Task: estimate the DFT-r2SCAN result for lanthanum orthotellurate (La2TeO6) (space group No. 19).
Answer: highest phonon frequency 726 cm-1, highest longitudinal phonon frequency at gamma 726 cm-1, mean phonon frequency 335 cm-1, Debye temperature of the mean phonon frequency 643 K, widest phonon gap 22 cm-1 and zero point energy 62.4 meV/atom

Task: estimate the r²SCAN + spin-orbit coupling result for conduction electrons in MgZrS3O12 (space group No. 161) (remark: The electrons are so heavy that they may hop rather than move in bands, which the calculation assumes).
Answer: Seebeck coefficient at 300 K (doping 1e+18 per cm³) -717 μV/K, Seebeck coefficient at 300 K (doping 1e+19 per cm³) -518 μV/K, Seebeck coefficient at 300 K (doping 1e+20 per cm³) -319 μV/K and Seebeck coefficient at 300 K (doping 1e+21 per cm³) -115 μV/K